First-principles data

| compound | space group | case | measured | functional | remark | result |
|---|---|---|---|---|---|---|
| MoTaSi₂C₄ | #156 | - | - | r²SCAN | - | density of states within about 0.4 eV of the Fermi level 0.372 states/eV per atom |
| intermetallic HfPd₆Ag | #123 | gold atom occupying a silver lattice site, 1 in 4 | - | r2SCAN+SOC | - | density of states within about 0.4 eV of the Fermi level 0.737 states/eV per atom |
| KCNS | #57 | (010) surface, 16.4 Å film | - | PBEsol | - | ionization potential 5.94 eV |
| MoSi2-type Au2Al | I4/mmm | - | Au2Al (γ): formation enthalpy = -104.7 kJ/mol | r2SCAN+SOC | - | energy of formation -0.33 eV per atom |
| Zr3FeAl3Si2 | P-62m | Hf substituting for Zr, 16.7% Hf | - | optB88-vdW | - | density of states within about 0.4 eV of the Fermi level 0.622 states/eV per atom |
| AlIn₂NP₂ | #1 | sulfur atom occupying a nitrogen lattice site (next to 4 In), 1 in 4 | - | HSE06 | - | computed gap between filled and empty levels 0.000 eV |
| BeZn₃S₄ (beryllium zinc sulfide) | #215 | - | - | r²SCAN | - | Poisson's ratio (Hill average) 0.284; longitudinal speed of sound in a polycrystal 6.034 km/s; transverse speed of sound in a polycrystal 3.313 km/s; elastic Debye temperature 418.1 K |
| SrCaMgPSb | Cc | neutral Mg-on-Sr antisite, 30-atom cell | - | HSE06 | - | computed widest gap near the Fermi level 1.504 eV; computed gap between filled and empty levels 1.504 eV |
| intermetallic Ti₃Pt | #223 | silver atom occupying a titanium lattice site, 1 in 24 | - | r²SCAN | - | density of states within about 0.4 eV of the Fermi level 1.059 states/eV per atom |
| In2AsBi | I-42d | Ga substituting for In, 1 in 16 | - | PBE0 | doubtful | computed widest gap near the Fermi level 1.021 eV; computed gap between filled and empty levels 1.021 eV |
| intermetallic MgSc₄PtCu₂ | #166 | (101̄0) surface, 4.0 Å film | - | r²SCAN | - | density of states within about 0.2 eV of the Fermi level 1.150 states/eV per atom |
| Ga₄P₃As | #17 | neutral gallium vacancy (next to 2 As and 2 P), 32-atom cell | GaP0.75As0.25 (alloy, F-43m): band gap = 2.12 eV (300 K, indirect, single-crystal epitaxial film, optical measurement) | mBEEF | - | computed widest gap near the Fermi level 1.525 eV; computed gap between filled and empty levels 0.000 eV |